{"formula": "TaRhCoZn", "sg": "F-43m", "xc": "WC", "heat of formation [eV per atom]": -0.4}
{"formula": "CoPt4Cu3", "sg": "I4/mmm", "xc": "BLYP", "net magnetic moment μ [μB per atom]": 0.0}